Calculated properties

formula; space group; functional; Poisson's ratio (Hill); aggregate compressional wave velocity VP [km/s]; shear sound speed (polycrystalline) [km/s]; Debye temperature (elastic) [K]
YTiO3; Pm-3m; PBE; 0.358; 7.141; 3.357; 494.9